Computed values

With BEEF-vdW on rescaled rev-vdW-DF2 geometries, we obtain for the Sn_Ti defect 5.1 Å beneath the Si/Ti-terminated (0001) surface of Ti5Si3 (remark: the same calculation in rev-vdW-DF2 missed its lab check on pure metals) a substitution energy (Sn taken from solid α-Sn, Ti returned to solid Ti) of 2.16 eV.
Calculations on potassium in place of an niobium atom in amorphous Ni60Nb40 (average over sites) with PBEsol on r2SCAN geometries (remark: not checked against measurements; a learned potential made the glass; only 2 sites gave a value) yield a substitution energy (against bulk K and bulk Nb) of 4.39 eV.
With r2SCAN+rVV10 on rescaled rev-vdW-DF2 geometries, we obtain for Hf-substituted tetragonal MoSi2(110) (one Mo site, 0.1 Å below the Mo/Si-terminated surface) (remark: the same calculation in rev-vdW-DF2 missed its lab check on pure metals) a substitution energy (Hf taken from solid Hf, Mo returned to solid Mo) of -0.18 eV and a segregation energy (from the like site 4.6 Å deep, negative if this site is favored) of -1.34 eV.
With r2SCAN+rVV10 on rescaled rev-vdW-DF2 geometries, we obtain for Sc in place of one Ni atom 5.0 Å below the Ni/Si-terminated NiSi(010) surface (axes b < a < c) (remark: the same calculation in rev-vdW-DF2 missed its lab check on pure metals) a substitution energy (Sc taken from solid Sc, Ni returned to ferromagnetic solid Ni) of 2.22 eV.
With PBEsol on r2SCAN geometries, we obtain for potassium in place of an copper atom in amorphous Cu50Zr50 (average over sites) (remark: not checked against measurements; a learned potential made the glass) a substitution energy (against bulk K and bulk Cu) of 4.19 eV.
Calculations on Pd in place of one Ir atom 3.5 Å below the Si-terminated IrSi(011) surface (axes b < a < c) with rev-vdW-DF2 (remark: this method missed its lab check on pure metals) yield a substitution energy (Pd taken from solid Pd, Ir returned to solid Ir) of -0.16 eV.
Calculations on substitutional F at a lattice site 5.2 Å below the ferromagnetic Ni(100) surface with RPBE on rescaled rev-vdW-DF2 geometries (remark: the same calculation in rev-vdW-DF2 missed its lab check on pure metals) yield a substitution energy (F taken from gaseous HF minus ½ H2, Ni returned to ferromagnetic solid Ni) of 3.21 eV.
Calculations on Sn in place of one Si atom 2.1 Å below the Sc-terminated ScSi(010) surface (axes c < a < b) with r2SCAN+rVV10 on rescaled rev-vdW-DF2 geometries (remark: the same calculation in rev-vdW-DF2 missed its lab check on pure metals) yield a substitution energy (Sn taken from solid α-Sn, Si returned to solid Si) of 0.89 eV.
With rev-vdW-DF2, we obtain for a single Rh dopant replacing a host atom 3.0 Å under the Ru(10-10) surface (remark: this method missed its lab check on pure metals) a substitution energy (Rh taken from solid Rh, Ru returned to solid Ru) of 0.04 eV and a segregation energy (from the like site 4.6 Å deep, negative if this site is favored) of 0.10 eV.
With RPBE on r2SCAN geometries, we obtain for germanium in place of an hafnium atom in amorphous Hf41Si11N48 (average over sites) (remark: not checked against measurements; a learned potential made the glass) a substitution energy (against bulk Ge and bulk Hf) of 3.37 eV.
Calculations on magnesium in place of an titanium atom in amorphous Ti47N33O20 (average over sites) with r²SCAN (remark: not checked against measurements; a learned potential made the glass) yield a substitution energy (against bulk Mg and bulk Ti) of 1.47 eV.
With rev-vdW-DF2, we obtain for substitutional Rh at the Co site 0.9 Å below the Co/Si-terminated CoSi(100) surface (remark: this method missed its lab check on pure metals; the clean slab may be magnetic) a substitution energy (Rh taken from solid Rh, Co returned to ferromagnetic solid Co) of -0.46 eV.